Calculated properties

Cl substituting for Si at the coincidence interface of Si-terminated CoSi2(111) with two sheets of graphene (one solute atom per 1.10 nm², matched at 3:7 surface cells, rotated by 10.9°, graphene strained by 0.1% and 0.1%) was studied in rev-vdW-DF2 (remark: the same calculation in r2SCAN missed its lab check; an idealized interface, with no sites tried inside the graphene), where its Rice-Wang change in cleavage work per impurity atom (negative when embrittling), impurity left on the CoSi₂ side of the cleaved interface equals -0.12 eV.